Calculated properties

[DFT-r2SCAN] Hf4Fe3Pt (space group P4/mmm): density of states within about 0.2 eV of the Fermi level = 0.419 states/eV per atom